crystal & system & theory & remark & result \\
\hline
porous methylated silica glass (SiCOH) containing two CH3 groups per three Si (modeled by Si$_{27}$C$_{18}$O$_{45}$H$_{54}$) & one NO molecule, bottleneck of one cell, d(center–nearest atom) = 3.03 Å in the unperturbed host, guest–host d$_{min}$ = 2.99 Å for O···H & r2SCAN+rVV10 & not checked against measurements; the glass is a bond-switching model; the search can miss sites where the gas takes an electron or reacts; a lower path may be missing; the top is approximate, as no saddle converged & barrier to permeation (highest point of the easiest path through the glass, relative to the free gas) -0.12 eV; barrier to diffusion (highest point of the easiest path through the glass, relative to the lowest site) 0.12 eV; zero-point correction to the barrier to permeation 0.01 eV \\
amorphous WO3 & one Ar atom & rev-vdW-DF2 on r2SCAN+rVV10 geometries & not checked against measurements; a learned potential made the glass; its cells are open ones, with large voids; in some cells one of the path's saddles is unconfirmed, so the barrier may be too low, or a lower path may be missing, or the top is approximate, as no saddle converged & barrier to permeation (highest point of the easiest path through the glass, relative to the free gas, median over 3 cells) -0.07 eV \\
vitreous HfAl$_2$O$_5$ & one Ar atom & r2SCAN on r2SCAN+rVV10 geometries & not checked against measurements; a learned potential made the glass; in some cells the top is approximate, as no saddle converged, or one of the path's saddles is unconfirmed, so the barrier may be too low, or a lower path may be missing & barrier to permeation (highest point of the easiest path through the glass, relative to the free gas, median over 5 cells) 5.54 eV \\
amorphous GeO2 & one He atom, at one cell's bottleneck, in a ring of 6 Ge and 6 O atoms, centred 2.1 Å from the nearest atom of the undisturbed glass, closest contact He to O 2.43 Å & rev-vdW-DF2 on r2SCAN+rVV10 geometries & not checked against measurements; a learned potential made the glass & barrier to permeation (highest point of the easiest path through the glass, relative to the free gas) 0.23 eV; barrier to diffusion (highest point of the easiest path through the glass, relative to the lowest site) 0.28 eV \\
vitreous TiSi$_2$O$_6$ & one Ne atom, at one cell's bottleneck, in a ring of 1 Ti, 7 Si and 8 O atoms, centred 1.75 Å from the nearest atom of the undisturbed glass, closest contact Ne to O 2.46 Å & PBE0-D3(BJ) on r2SCAN+rVV10 geometries & not checked against measurements; a learned potential made the glass & barrier to permeation (highest point of the easiest path through the glass, relative to the free gas) 0.46 eV; barrier to diffusion (highest point of the easiest path through the glass, relative to the lowest site) 0.54 eV \\
amorphous GeSe & one N2 molecule, at one cell's bottleneck, in a ring of 11 Ge and 5 Se atoms, centred 1.8 Å from the nearest atom of the undisturbed glass, closest contact N to Se 2.88 Å & r2SCAN on r2SCAN+rVV10 geometries & not checked against measurements; a learned potential made the glass; the top is approximate, as no saddle converged & barrier to permeation (highest point of the easiest path through the glass, relative to the free gas) 1.61 eV; barrier to diffusion (highest point of the easiest path through the glass, relative to the lowest site) 1.11 eV \\
vitreous Nb$_2$O$_5$ & one N2 molecule, at one cell's bottleneck, in a ring of 6 Nb and 6 O atoms, centred 2.14 Å from the nearest atom of the undisturbed glass, closest contact N to O 2.55 Å & r2SCAN+rVV10 & not checked against measurements; a learned potential made the glass; bonds of the glass change & barrier to permeation (highest point of the easiest path through the glass, relative to the free gas) 0.73 eV; barrier to diffusion (highest point of the easiest path through the glass, relative to the lowest site) 1.16 eV; zero-point correction to the barrier to permeation 0.05 eV \\
vitreous GeSe$_2$ & one HF molecule & PBE0-D3(BJ) on r2SCAN+rVV10 geometries & not checked against measurements; a learned potential made the glass; in some cells a lower path may be missing, or what the saddle joins is unconfirmed, or the top is approximate, as no saddle converged & barrier to permeation (highest point of the easiest path through the glass, relative to the free gas, median over 5 cells) 0.04 eV; barrier to diffusion (highest point of the easiest path through the glass, relative to the lowest site, median over 5 cells) 0.42 eV \\